First-principles data

Within r2SCAN+rVV10, the Ag<sub>2</sub>SiS<sub>3</sub>(001) (P2<sub>1</sub>/c)/RuSi(100) (P2<sub>1</sub>3) interface is found to have an ideal work of separation (W<sub>sep</sub>) of 1.69 J m⁻², a shortest distance across the interface of 2.38 Å and an interface dipole potential step ΔV of 0.263 eV. the BaSnO<sub>3</sub>(100) (Pm-3m)/TiO<sub>2</sub>(100) (P4<sub>2</sub>/mnm) interface was studied in r2SCAN+rVV10, where its ideal work of separation (W<sub>sep</sub>) equals 1.68 J m⁻², its shortest distance across the interface equals 1.84 Å and its interface dipole potential step ΔV equals -2.43 eV. the ZrO<sub>2</sub>(110) (Fm-3m)/SrO(100) (Fm-3m) interface, coincidence cell 2 was studied in r2SCAN+rVV10, where its ideal work of separation (W<sub>sep</sub>) equals 0.931 J m⁻², its shortest distance across the interface equals 2.15 Å and its interface dipole potential step ΔV equals 1.77 eV. R-3m MgAl2Se4(0001) on P213 RuSi(100) was studied in r2SCAN+rVV10, where its ideal work of separation (W<sub>sep</sub>) equals 0.655 J m⁻², its shortest distance across the interface equals 2.52 Å and its interface dipole potential step ΔV equals -0.599 eV.